Computed values

compound & system & method & remark & maximum total electron-impact ionization cross section [Å²] & energy of the electron-impact ionisation cross-section maximum [eV] \\
\hline
gaseous PtI3 & name: platinum triiodide & binary-encounter-Bethe (BEB) theory on G0W0 levels//ωB97X-D3(BJ) & not checked against measurements & 23.2 & 58 \\